First-principles data

1. TiGe₃ in I4/mmm: r²SCAN (remark: without LO-TO splitting) top zone-centre optical mode 214 1/cm
2. θ-tantalum(III) nitride in P-6m2, ε_[1-100] = +0.75%, uniaxial: PBEsol (remark: without LO-TO splitting) top zone-centre optical mode 552 1/cm